{"formula": "amorphous InGaZnO4 (cooled at 3 K/ps)", "case": "O atom (bonded to 2 In, 1 Ga and 1 Zn; 3.96 Å from the defect) at interstitial H (charge +1; as a hydroxyl; nearest metals Ga at 2.5 Å, Ga at 2.6 Å, In at 2.6 Å, In at 2.7 Å and In at 2.7 Å)", "xc": "r²SCAN", "remark": "not checked against measurements; a learned potential made the glass; without the cell's charged background, about 0.2 eV higher per unit of positive charge; with the core hole its sign may differ", "O 1s BE shift (initial state only) vs. mean O BE of the defect-free film [eV]": -0.10, "O 1s binding energy shift in the initial-state approximation, relative to the same atom without the defect [eV]": 0.07}